RPBE ΔSCF on r²SCAN+rVV10 geometries gives a Cl atom (in Cl2Si; bonded to Si, and to Ru of the surface) of reacted SiCl4 (split into Cl2Si (on Ru) and 2 × Cl (on Al and Ru)) on pristine RuAl (110) facet (coverage 1.00 per nm²) (remark: its lab check passed, but had no case like this; other products may be lower) a BE(Cl 2p3/2) relative to the Fermi edge with single-line experimental calibration of 199.28 eV.
PBEsol ΔSCF on r²SCAN+rVV10 geometries predicts that a Cl atom (in Cl3Ti; bonded to Ti) of reacted TiCl4 (split into Cl3Ti (on Co and Si) and Cl (on Co and Si)) on pristine CoSi2(111) terminated by a complete Si–Co–Si triple layer (coverage 0.91 per nm²) (remark: its lab check passed, but had no case like this; other products may be lower) has a BE(Cl 2p3/2) relative to the Fermi edge with single-line experimental calibration of 197.86 eV.
PBEsol ΔSCF on r²SCAN+rVV10 geometries gives a Cl atom (bonded to 3 Rh of the surface) of reacted HCl (split into Cl (on Rh) and H (on Rh)) on bare Rh(111) (coverage 1.01 per nm²) (remark: other products may be lower) a BE(Cl 2p3/2) relative to the Fermi edge with single-line experimental calibration of 198.77 eV.
r²SCAN ΔSCF on r²SCAN+rVV10 geometries gives a Cl atom (in AlCl2; bonded to Al) of reacted AlCl3 (split into AlCl2 (on Al and N) and Cl (on Al)) on bare AlN(10-10) (coverage 1.08 per nm²) (remark: its lab check passed, but had no case like this; other products may be lower) a Cl 2p3/2 binding energy (referenced to the vacuum level of the adsorbate-free surface, calibrated to one measured line) of 204.77 eV.
PBEsol ΔSCF on r²SCAN+rVV10 geometries predicts that a Cl atom (bonded to 3 Cu of the surface; one of 3 alike) of reacted PCl3 (split into P (on Cu) and 3 × Cl (on Cu)) on bare Cu(111) slab (coverage 1.14 per nm²) (remark: its lab check passed, but had no case like this; other products may be lower) has a BE(Cl 2p3/2) relative to the Fermi edge with single-line experimental calibration of 198.33 eV.
RPBE ΔSCF on r²SCAN+rVV10 geometries gives a Cl atom (bonded to 3 Co of the surface; one of 3 alike) of reacted Si2Cl6 (split into Cl3Si2 (on Co) and 3 × Cl (on Co)) on bare Co(0001) slab (coverage 1.19 per nm²) (remark: its lab check passed, but had no case like this; other products may be lower) a BE(Cl 2p3/2) relative to the Fermi edge with single-line experimental calibration of 198.52 eV.
PBEsol ΔSCF on r²SCAN+rVV10 geometries predicts that a Cl atom (in C3H7Cl2Si; bonded to Si, and to Ru of the surface; one of 2 alike) of reacted Si(nPr)Cl3 (split into C3H7Cl2Si (on Ru) and Cl (on Ru)) on bare Ru(0001) slab (coverage 0.99 per nm²) (remark: its lab check passed, but had no case like this; other products may be lower) has a BE(Cl 2p3/2) relative to the Fermi edge with single-line experimental calibration of 199.13 eV.
r²SCAN ΔSCF on r²SCAN+rVV10 geometries gives a Cl atom (in Cl2Si; bonded to Si, and to Ir of the surface) of reacted SiH2Cl2 (split into Cl2Si (on Ir) and 2 × H (on Ir)) on bare Ir(111) (coverage 0.98 per nm²) (remark: its lab check passed, but had no case like this; other products may be lower) a BE(Cl 2p3/2) relative to the Fermi edge with single-line experimental calibration of 198.83 eV.